First-principles data

| Formula | Theory | Remark | Result |
|---|---|---|---|
| TiO$_2$ (101) (I4$_1$/amd)/trigonal SiO$_2$ (10-10) | r²SCAN+rVV10 with HSE06 band edges | - | valence offset (film less substrate) 0.366 eV; conduction offset (film less substrate) -3.91 eV |
| YF$_3$ (101)/GdTaO$_4$ (010) interface | r²SCAN+rVV10 | - | work of separation 1.03 J/m²; shortest distance across 2.22 Å; interface dipole 0.339 eV |
| GaP (100)/MgSe (100) interface | r²SCAN+rVV10 | - | work of separation 0.957 J/m²; shortest distance across 2.66 Å; interface dipole 0.690 eV |
| BaF$_2$ (111)/trigonal La$_2$O$_3$ (0001) | r²SCAN+rVV10 with HSE06 band edges | - | valence offset (film less substrate) -3.45 eV; conduction offset (film less substrate) 0.114 eV |
| ML PtS$_2$ supported on Ca$_2$N | r²SCAN+rVV10 with HSE06 band edges | the sheet didn't stay whole; this method failed a lab check: a barrier's change between two contacts, against spectra | electron barrier 0.936 eV; hole barrier 1.71 eV |
| CoGa$_3$ (001)/SrS (100) Schottky contact | r²SCAN+rVV10 with HSE06 band edges | this method failed a lab check: a barrier's change between two metals on one substrate | electron barrier 1.09 eV; hole barrier 2.32 eV |
| HfSi/AlP (001) | r²SCAN | - | interface energy 1.20 J/m² |
| NbSi$_2$ (0001)/CaO (100) interface | r²SCAN+rVV10 | - | shortest distance across 2.10 Å; interface dipole 2.79 eV |
| WC (11-20)/In (101) interface | r²SCAN+rVV10 | - | work of separation 2.50 J/m²; shortest distance across 2.31 Å; contact potential 0.801 eV |
| F-43m ZnSe(110) on Fm-3m Mg2Ge(111) | r²SCAN+rVV10 | - | work of separation 0.620 J/m²; shortest distance across 2.52 Å; interface dipole 1.61 eV |
| monoclinic Al$_2$O$_3$ (100)/AlP (110) interface | r²SCAN+rVV10 | - | work of separation 0.457 J/m²; shortest distance across 1.91 Å; interface dipole -1.02 eV |
| Al (111)/BaBr$_2$ (100) interface, fit 2 | r²SCAN+rVV10 | this method failed a lab check: work of separation | work of separation 0.299 J/m² |
| BP (111)B/SiC (111)A (F-43m) interface, fit 4 | r²SCAN+rVV10 | - | work of separation 6.22 J/m²; shortest distance across 1.76 Å; interface dipole 1.37 eV |
| Si0.6875Ge0.3125/Si0.90625Ge0.09375 on Si(001) | HSE06 + spin-orbit coupling | - | electron barrier from the first layer into the second -0.0757 eV; hole barrier from the first layer into the second 0.226 eV; calculated first layer's gap 0.896 eV; calculated second layer's gap 1.05 eV |
| InAs (110)/hexagonal MoTe$_2$ (0001) | r²SCAN+rVV10 with HSE06 band edges | - | valence offset (film less substrate) 0.106 eV; conduction offset (film less substrate) -0.812 eV |
| Pm-3m NiAl(110) on Fm-3m CaO(100) | r²SCAN+rVV10 with HSE06 band edges | this method failed a lab check: a barrier's change between two metals on one substrate | electron barrier 2.43 eV; hole barrier 2.88 eV |